First-principles data

HISS run on oxygen vacancy with incorporated nitrogen near the interface between amorphous SiO2 and the amorphous InGaZnO4 beneath it, 2.2 Å deep in a-InGaZnO4, measured from interface 2 (remark: one site in one model; the defect moves or rebonds away from this site; an unsure charge correction; a lower structure may be missing; the passivant doesn't stay bonded at the defect; includes a wider rearrangement of the stack; not checked against measurements) finished: defect passivation energy, N2 molecule reference, mid-gap Fermi level of amorphous InGaZnO4 (negative = energy released) = 0.68 eV, energy of reaction for passivation from NH3 with 3/2 H2 given off, Fermi energy at midgap of amorphous InGaZnO4 (negative = exothermic) = 1.91 eV
HISS run on an O vacancy with added N near the interface of amorphous HfO2 on amorphous InGa3Zn2O8, 2.0 Å into the amorphous HfO2 from interface 1 (remark: one site in one model; includes a wider rearrangement of the stack; a lower state of another sort isn't counted; a lower structure may be missing; the defect moves or rebonds away from this site; not checked against measurements) finished: defect passivation energy, N2 molecule reference, mid-gap Fermi level of amorphous InGa3Zn2O8 (negative = energy released) = -0.43 eV, energy of reaction for passivation from NH3 with 3/2 H2 given off, Fermi energy at midgap of amorphous InGa3Zn2O8 (negative = exothermic) = 0.79 eV